Computed values

r2SCAN+U run on orthorhombic Fe2Zn3O7 (Cmc21, orthorhombic) finished: energy above hull = 116 meV/atom, density = 5.87 g/cm³
r2SCAN meta-GGA run on Ce3Pa2PuP6 (C2/m) finished: volume = 24.1 Å³ per atom
r2SCAN meta-GGA run on orthorhombic Sn3Ga (Cmcm, orthorhombic) finished: states at the Fermi level = 0.41 per eV per atom
r2SCAN+rVV10 run on tetragonal Tl2AcO (P4/nmm, tetragonal) finished: mean Bader charge (Ac) = 2.06 e, mean Bader charge (Tl) = -0.30 e, mean Bader charge (O) = -1.46 e
r2SCAN meta-GGA run on rhombohedral PaFrF6 (R-3, rhombohedral) finished: energy above hull = 0.0 meV/atom, density = 5.80 g/cm³, formation energy with spin-orbit coupling = -3.862 eV/atom
r2SCAN+rVV10 run on monoclinic PdF5 (C2/c, monoclinic) finished: gap slope with pressure = -35.7 meV/GPa, calculated gap slope with log volume = 0.87 eV, calculated least direct gap slope with log volume = 0.78 eV, log moment slope with log volume = 0.06, hydrostatic bulk modulus = 24.3 GPa
HSE06 hybrid DFT run on monoclinic VAlSrO5 (C2/c, monoclinic) finished: calculated band gap = 3.87 eV
r2SCAN meta-GGA run on Ti2CrNi (Fm-3m) finished: plasma frequency = 3.03 eV, rms Fermi velocity = 3.08 ×10⁵ m/s, resistivity times mean free path = 18.1 ×10⁻¹⁶ Ω m², spin polarisation of current = 6 %